DFT results

At the r2SCAN level, vaterite-type YBO3 (space group C2/c) shows a band gap temperature coefficient near 300 K at fixed lattice (r2SCAN phonons) of -0.701 meV/K.